Simulation summary

compound	symmetry	case	functional	remark	result
antipolar o-Hf0.5Zr0.5O2 (Pbca) with 3.12% of cation sites occupied by Mg and 6.25% by Ta	-	cell and ions relaxed to zero stress, single Zr15Hf14Ta2MgO64 SQS cell	HSE06 on r2SCAN+rVV10 geometries	not checked against measurements	highest occupied level relative to that of the polar Pca2_1 phase, aligned at the anions -0.07 eV; CBM relative to the polar Pca21 phase's CBM, anion-aligned -0.08 eV
hydroxylated α-Al2O3(0001) surface with 15.3 bridging OH groups per nm²	-	band of the scissor of CH2 bonded to two C (mixed with the bend of CH bonded to two C and Ru; 2 modes per cell) at the reacting site after the step Ru(chd)(CO)3 → Ru(chd)(CO)2* + CO (chd = 1,3-cyclohexadiene), slab model with a cell area of 1.4 nm²	rev-vdW-DF2	not checked against measurements; the product may have lower forms	per-cell infrared absorption intensity for light polarized normal to the surface 2.8 km/mol
HfO2	Pca21	Ta on Hf's site, charge -2, spin 1/2, about C1 symmetry, nucleus: Hf with 7 O at 2.07 to 2.21 Å, 3.51 Å from the atom with the most spin	HSE06 hybrid DFT	this charge is never the stable one; the electron may be partly the host's own	Voronoi spin population of the atom 0.004 electrons; integrated d spin density inside the atomic PAW sphere 0.003 electrons
Si2N2O	-	lattice N atom given an initial recoil energy, sinoite structure, c < b < a, PKA bonded to 3 Si, 200-atom supercell, 0 K, recoil along [-0.17 1 -0.64], 54° from the direction to a bonded neighbor, impact parameter 1.4 Å with the Si atom 1.0 Å ahead, single trajectory, PKA energy 17.2 eV	PBEsol on r2SCAN geometries	not checked against measurements	excess energy of the relaxed damaged cell over the undamaged cell 6.69 eV
tin at the symmetric [-111] tilt boundary Σ13 (431) of bcc molybdenum	-	on Mo sites, solute coverage 3.95 atoms/nm²	r2SCAN + Landauer transport	this method missed its lab check on pure metals' clean boundaries; may not be converged	excess specific resistance relative to the clean boundary 0.245 fΩ m²; specific resistance 1.06 fΩ m²; electron reflection coefficient R (mean) 55.5 %; ballistic Landauer conductance per unit area 0.5258 ×10¹⁵ S/m²
SiO2 (amorphous, surface OH: 4.1 nm⁻²)	-	band of the symmetric Si-O stretch of O bonded to two Si (mixed with the skeletal bend at Si bonded to C, Cl and two O; the higher in wavenumber of 2 such; 3 modes per cell) at the reacting site after the step O-H* + O-Si(nPr)Cl2* → (O)2Si(nPr)Cl* + HCl (earlier: Si(nPr)Cl3 binds at O-H and loses Cl as HCl), slab model with a cell area of 1.5 nm²	DFT (PBEsol)	not checked against measurements; one small patch, and a learned potential made the glass; the product may have lower forms; less sure, as it couples to atoms that were held; rough, from few k-points	absolute IR intensity A per cell (E ∥ surface, both directions summed) 130 km/mol
dissociation of adsorbed RhF6 into adsorbed RhF5 and F on F-precovered Rh(111) (9.9 F atoms per nm²)	-	periodic surface cell of 1.01 square nanometres	optB88-vdW//rev-vdW-DF2	the same calculation in rev-vdW-DF2 missed its lab check on clean surfaces' barriers	activation barrier relative to the adsorbed reactant 1.30 eV
Be/Ge co-doped zinc-blende AlN (8.33% Be and 8.33% Ge, as fractions of cation sites)	-	cell and ions relaxed to zero stress, single Al40Be4Ge4N48 SQS cell	r2SCAN meta-GGA	not checked against measurements	energy relative to the wurtzite phase 20.9 meV per formula unit